Computed values

Compound  Case  Method  Remark  Result
SiF-covered Si-terminated C49-TiSi$_2$(021) surface (cell axes a < c < b)  1.36 nm² cell  r2SCAN+rVV10//rev-vdW-DF2  not checked against measurements  average formation energy per adsorbate at a coverage of 0.7 nm⁻², relative to gas-phase HF, SiH$_4$ and H$_2$ -1.87 eV; average formation energy per adsorbate at a coverage of 2.2 nm⁻², relative to gas-phase HF, SiH$_4$ and H$_2$ -1.79 eV; average formation energy per adsorbate at a coverage of 3.7 nm⁻², relative to gas-phase HF, SiH$_4$ and H$_2$ -1.62 eV; average formation energy per adsorbate at a coverage of 11.1 nm⁻², relative to gas-phase HF, SiH$_4$ and H$_2$ -1.31 eV
CH$_3$O adlayer on Si-terminated CoSi$_2$(111)  1.12 nm² cell  optB88-vdW//rev-vdW-DF2  not checked against measurements; the surface itself rearranges; may be far too high, as forms that rebuild the surface were set aside  average formation energy per adsorbate at a coverage of 11.7 nm⁻², relative to gas-phase CH$_4$, H$_2$O and H$_2$ 0.54 eV; average formation energy per adsorbate at a coverage of 12.6 nm⁻², relative to gas-phase CH$_4$, H$_2$O and H$_2$ 0.77 eV
adlayer of tmm on Ru(10-15)  1.35 nm² cell, tmm: trimethylenemethane  optB88-vdW//rev-vdW-DF2  -  average formation energy per adsorbed species at 0.7 per square nanometre, relative to CH$_4$ and H$_2$ in the gas phase 1.92 eV; average formation energy per adsorbed species at 1.5 per square nanometre, relative to CH$_4$ and H$_2$ in the gas phase 1.99 eV; average formation energy per adsorbed species at 3.0 per square nanometre, relative to CH$_4$ and H$_2$ in the gas phase 2.20 eV; average formation energy per adsorbed species at 3.7 per square nanometre, relative to CH$_4$ and H$_2$ in the gas phase 2.62 eV
CH$_2$CHCH$_2$(ads) on Mo(111)  1.2 nm² cell  rev-vdW-DF2  -  average formation energy per adsorbed species at 5.8 per square nanometre, relative to CH$_4$ and H$_2$ in the gas phase 2.20 eV
an adlayer of Cp on Rh(211)  1.78 nm² cell  RPBE//rev-vdW-DF2  not checked against measurements; a forced packing, past saturation  average formation energy per adsorbed species at 5.1 per square nanometre, relative to CH$_4$ and H$_2$ in the gas phase 7.18 eV
an adlayer of acac on Ni-terminated δ-Ni2Si(100) (axes b < a < c)  1.05 nm² cell, acac: acetylacetonate  r2SCAN+rVV10//rev-vdW-DF2  not checked against measurements; a forced packing, past saturation  average formation energy per adsorbate at a coverage of 4.8 nm⁻², relative to gas-phase CH$_4$, H$_2$O and H$_2$ 5.70 eV
an adlayer of CN on Si-terminated ZrSi2(021) (axes c < a < b)  0.92 nm² cell  rev-vdW-DF2  not checked against measurements; the surface itself rearranges; at best metastable in rev-vdW-DF2; lies above a mixture of thinner and denser layers in rev-vdW-DF2; may be far too high, as forms that rebuild the surface were set aside  average formation energy per adsorbate at a coverage of 10.9 nm⁻², relative to gas-phase CH$_4$, NH$_3$ and H$_2$ 2.52 eV; average formation energy per adsorbate at a coverage of 14.2 nm⁻², relative to gas-phase CH$_4$, NH$_3$ and H$_2$ 2.44 eV
adlayer of iPr-amd on Ni/Si-terminated NiSi(010) (axes b < a < c)  1.73 nm² cell, iPr-amd: N,N'-diisopropylacetamidinate  r2SCAN+rVV10//rev-vdW-DF2  not checked against measurements; a forced packing, past saturation  average formation energy per adsorbate at a coverage of 2.3 nm⁻², relative to gas-phase CH$_4$, NH$_3$ and H$_2$ 6.34 eV